compound  system  method  remark  transition-state Bader charge summed over all atoms of the incoming gas [e]  Bader charge summed over all atoms from the incoming gas in the adsorbed-product configuration [e]
α-cristobalite SiO2(101) with 4.9 single silanols per nm²  etch step (*O)3TiF + HF(g) → (*O)2TiF2···*OH (HF adding across the Ti-O back bond; Ti in place of the reacting Si atom), 1.63 nm² cell  r2SCAN+rVV10  charges from the smooth valence density  -0.03  0.04